rVV10 predicts that Ba4Mg4CuAg3 (space group I4mm) (remark: doubtful: it includes the strain energy of another functional's geometry) has an E_f of -0.2 eV/atom.
SCAN+rVV10 gives TiPtGe (space group P63/mmc) an E_f of -1.0 eV/atom.
r2SCAN+D3(BJ)-ATM predicts that CsRb2AuC4N4 (space group Cc) (remark: doubtful: it includes the strain energy of another functional's geometry) has an E_f of -0.3 eV/atom.
DFT (PBEsol) predicts that ScTaO4 (space group I-4m2) has an E_f of -3.2 eV/atom.
rev-vdW-DF2 gives LuSc2N (space group R-3m) an E_f of -1.0 eV/atom.
DFT (PBEsol) gives Ga4Al3N7 (space group R3m) an E_f of -0.9 eV/atom.
DFT (PBEsol) predicts that SrGa2B2O7 (space group R32) has an E_f of -2.4 eV/atom.
vdW-DF-cx gives InBiCl6 (space group P312) an E_f of -1.3 eV/atom.
DFT (LDA) gives Zr2AgIn (space group Pmm2) an E_f of -0.2 eV/atom.
rMS-RPBEl gives NiV2O6 (space group C2/m) (remark: doubtful: it includes the strain energy of another functional's geometry) an E_f of -1.8 eV/atom.
SevenNet-l3i5 (machine-learned potential) predicts that TiGeSi (space group F222) has an E_f of -0.5 eV/atom.
DFT (r2SCAN) gives CaLa2Zn3 (space group P4/mmm) an E_f of -0.3 eV/atom.